DFT results

r2SCAN+rVV10 predicts that the band of the antisymmetric Al-N stretch of NH bonded to three Al (2 modes per cell) at the reacting site after the step N-H* + N-Hf(NH2)3* → (N)2Hf(NH2)2* + NH3 (earlier: HfCl4 binds at N-H and loses Cl as HCl, then NH3 replaces the grafted group's Cl with NH2, releasing HCl (three times)) on AlN(10-10) with NH₂ and H coadsorbed one per site on all first-layer Al and N atoms respectively (cell covering 0.9 square nanometres) (remark: the product may have lower forms; less sure, as it couples to atoms that were held) has a lowest harmonic frequency in the band of 681 cm^-1 and a harmonic wavenumber of the highest mode in the band of 687 cm^-1.
r2SCAN+rVV10 predicts that the band of the bend of OH bonded to two Al (the 2nd highest in wavenumber of 4 such; 2 modes per cell) at the reacting site after the step O-H* + Si(nPr)Cl3 → O-Si(nPr)Cl2* + HCl on hydroxylated α-Al2O3(0001), with 15.3 bridging OH per nm² (1.4 nm² cell) (remark: such values missed their lab check in r2SCAN+rVV10; the product may have lower forms; less sure, as it couples to atoms that were held) has a lowest harmonic frequency in the band of 876 cm^-1 and a harmonic wavenumber of the highest mode in the band of 884 cm^-1.
r2SCAN+rVV10 gives the band of the torsion of OH bonded to Ga (mixed with the bend of OH bonded to In and Zr; 2 modes per cell) at the reacting site after the step O-ZrCl3* + H2O → O-ZrCl2(OH)* + HCl (earlier: ZrCl4 binds at O-H and loses Cl as HCl) on a-InGaZnO₄ with 6.9 surface OH sites per nm² (cell covering 1.2 square nanometres) (remark: such values missed their lab check in r2SCAN+rVV10; one small patch, and a learned potential made the glass; other bonds also changed, which the equation doesn't show; the product may have lower forms) a lowest harmonic frequency in the band of 490 cm^-1 and a harmonic wavenumber of the highest mode in the band of 496 cm^-1.
r2SCAN+rVV10 predicts that the band of the antisymmetric deformation of CH3 bonded to N (8 modes per cell) at the reacting site before the step N-Hf(NH2)(NMe2)2* + NH3 → N-Hf(NH2)2(NMe2)* + HNMe2 (earlier: Hf(NMe2)4 binds at N-H and loses NMe2 as HNMe2, then NH3 replaces the grafted group's NMe2 with NH2, releasing HNMe2) on (0001) face of beta-Si₃N₄ carrying 6.0 NH₂ sites and 6.0 NH sites per nm² (cell covering 1.5 square nanometres) (remark: such values missed their lab check in r2SCAN+rVV10) has a lowest harmonic frequency in the band of 1451 cm^-1, a harmonic wavenumber of the highest mode in the band of 1499 cm^-1, a harmonic wavenumber ν̃ probed by a surface-normal electric field of 1480 cm^-1 and a band position (harmonic, electric vector parallel to the surface) of 1471 cm^-1.
r2SCAN+rVV10 predicts that the band of the bend of CH bonded to two C and Hf (mixed with the Si-O stretch of OH bonded to Si; the 5th highest in wavenumber of 6 such; 5 modes per cell) at the reacting site after the step O-H* + HfCp2Cl2 → O-Hf(C5H5)2Cl* + HCl on low-cristobalite SiO₂(101) (single-silanol coverage: 4.9 nm⁻²) (cell covering 1.6 square nanometres) (remark: such values missed their lab check in r2SCAN+rVV10; the product may have lower forms) has a lowest harmonic frequency in the band of 920 cm^-1, a harmonic wavenumber of the highest mode in the band of 966 cm^-1, a harmonic wavenumber ν̃ probed by a surface-normal electric field of 923 cm^-1 and a band position (harmonic, electric vector parallel to the surface) of 951 cm^-1.
r2SCAN+rVV10 predicts that the band of the antisymmetric C-H stretch of CH3 bonded to Al (2 modes per cell) at the reacting site before the step Cl* + AlMe2* → AlMe2Cl (earlier: AlMe2Cl monomer dissociates at its bond to Cl) on bare Ir(111) (1.0 nm² cell) (remark: such values missed their lab check in r2SCAN+rVV10) has a lowest harmonic frequency in the band of 3093 cm^-1 and a harmonic wavenumber of the highest mode in the band of 3099 cm^-1.
r2SCAN+rVV10 gives the band of the C-C stretch of CH3 bonded to C (mixed with the rock of CH3 bonded to C; the highest in wavenumber of 3 such; 3 modes per cell) at the reacting site after the step Hf(NEtMe)4 → Hf(NEtMe)3* + NEtMe* on bare Si(100), with buckled dimers (p(2×2)) (1.2 nm² cell) (remark: the product may have lower forms) a lowest harmonic frequency in the band of 1048 cm^-1, a harmonic wavenumber of the highest mode in the band of 1078 cm^-1, a harmonic wavenumber ν̃ probed by a surface-normal electric field of 1065 cm^-1 and a band position (harmonic, electric vector parallel to the surface) of 1056 cm^-1.
r2SCAN+rVV10 predicts that the band of the bend of CH bonded to two C and Ru (mixed with the bend of CH bonded to two C and two Mo; the 6th highest in wavenumber of 6 such; 4 modes per cell) at the reacting site after the step RuCp2 → Ru(C5H5)* + C5H5* on bare (110)-oriented Mo (cell covering 1.1 square nanometres) (remark: such values missed their lab check in r2SCAN+rVV10; the product may have lower forms) has a lowest harmonic frequency in the band of 779 cm^-1 and a harmonic wavenumber of the highest mode in the band of 802 cm^-1.
r2SCAN+rVV10 gives the band of the rock of CH3 bonded to Si (mixed with the antisymmetric Si-C stretch of CH3 bonded to Si; the 2nd highest in wavenumber of 3 such; 2 modes per cell) at the reacting site after the step N-H* + SiMe3(NMe2) → N-SiMe3* + HNMe2 on GaN(10-10), with one NH2 on each top Ga and one H on each top N (1.0 nm² cell) (remark: the product may have lower forms) a lowest harmonic frequency in the band of 747 cm^-1 and a harmonic wavenumber of the highest mode in the band of 758 cm^-1.
r2SCAN+rVV10 gives the band of the bend of CH bonded to two C and Ru (the 6th highest in wavenumber of 7 such; 3 modes per cell) at the reacting site after the step RuCp2 → Ru(C5H5)* + C5H5* on bare (0001)-oriented Ru (cell covering 1.0 square nanometres) (remark: such values missed their lab check in r2SCAN+rVV10; the product may have lower forms) a lowest harmonic frequency in the band of 875 cm^-1 and a harmonic wavenumber of the highest mode in the band of 881 cm^-1.
r2SCAN+rVV10 predicts that the band of the antisymmetric Mo-C stretch of C bonded to Mo and O (the lower in wavenumber of 2 such; 2 modes per cell) at the reacting site after the step Mo(CO)6 → Mo(CO)5* + CO on hydroxylated monoclinic HfO2(-111), with 2.3 terminal OH and 2.3 bridging OH per nm² (1.3 nm² cell) (remark: such values missed their lab check in r2SCAN+rVV10; the product may have lower forms) has a lowest harmonic frequency in the band of 360 cm^-1 and a harmonic wavenumber of the highest mode in the band of 366 cm^-1.
r2SCAN+rVV10 gives the band of the rock of CH3 bonded to Si (the highest in wavenumber of 3 such; 2 modes per cell) at the reacting site after the step SiMe3(NMe2) → SiMe3* + NMe2* on bare MgO(100) (1.4 nm² cell) (remark: such values missed their lab check in r2SCAN+rVV10; the product may have lower forms) a lowest harmonic frequency in the band of 831 cm^-1 and a harmonic wavenumber of the highest mode in the band of 857 cm^-1.